Computed values

Within ωB97M-V/SMD//B3LYP-D4, TS3 of aqueous Zr-O bond cleavage in Zr(OH)F2-OZr(OH)3 (a ZrO2 cluster model) by H2O2 with its O-O bond intact (3 further explicit waters, etchant at 1 mol/L, a path on which the metal first binds the new group; at this point: 2 H transfers) is found to have a WBI(Zr–O_leaving) of 0.59, a central Zr atomic charge (IAO) of 1.74 e and a charge of the departing O atom in the intrinsic atomic orbital basis of -0.86 e.
the second intermediate in the aqueous cleavage of the Zr-O bond of Zr(OH)2F-OZr(OH)3 (a cluster model of ZrO2) by HF (3 further explicit waters, etchant at 1 mol/L, a path on which the metal first binds the new group; at this point: with the bond whole and a new group other than water on the metal) was studied in ωB97M-V/SMD//B3LYP-D4, where its WBI(Zr–O_leaving) equals 0.45, its central Zr atomic charge (IAO) equals 1.81 e and its charge of the departing O atom in the intrinsic atomic orbital basis equals -0.83 e.